When a neutral As vacancy (site 1 of 3) in In2Al3As3Sb2 (Imm2) (50-atom cell) is calculated with r2SCAN, the computed maximum gap around the Fermi energy is 0.345 eV and the computed gap between the highest occupied and lowest unoccupied levels is 0.000 eV.